| compound | case | theory | remark | integrated s spin density within the atom's PAW sphere [electrons] | on-site p spin magnetisation within the PAW radius [electrons] |
|---|---|---|---|---|---|
| amorphous InGaZnO4 (cooled at 3 K/ps) | O atom (neighbours Ga at 1.95 Å (which has 4 O), Zn at 1.98 Å (4 O), Ga at 2.06 Å (5 O), Zn at 2.11 Å (4 O); H at 2.26 Å; 2.26 Å from the defect) at interstitial H (charge 0; as H on metal; nearest metals Zn at 1.8 Å, Ga at 2.1 Å, Ga at 2.4 Å, Ga at 2.6 Å and Ga at 3.3 Å) | LAK on r2SCAN geometries | a learned potential made the glass; the structure isn't a minimum in HSE06; this form is never the stable one in HSE06 | 0.006 | 0.138 |